CsCuSb2Cl8 (P-1) was studied in r2SCAN+rVV10, where its mean Bader charge (Cs) equals 0.89 e, its mean Bader charge (Cu) equals 0.61 e, its mean Bader charge (Sb) equals 1.65 e and its mean Bader charge (Cl) equals -0.60 e.